DFT results

Calculations on an unsupported 6-cation-layer HfO2 (101) slab cleaved from the tetragonal P42/nmc phase (3.6 × 3.6 × 5.2 Å cell setting, bare surfaces, 1 Hf replaced by Be in the topmost cation layer and 1 O removed from the slab per 45 Å² cell) with LDA on r²SCAN+rVV10 geometries (remark: the same calculation in r2SCAN+rVV10 missed its lab check; the doped film is only metastable; the doped film is only metastable with the dopants in the middle) yield a segregation energy from the film's middle (negative if favorable) of -1.968 eV per Be.